Sn in the Si(001) surface at a strain of +3.8% and Sb chemical potential Δμ = −0.39 eV
functional: r²SCAN
E_surf: 0.665 J m-2
Δμ at which the surface clears: -1.16 eV
avg. surface stress: 0.265 N/m
distance to the nearest phase transition: 0.69 eV
segregation energy E_seg: -0.298 eV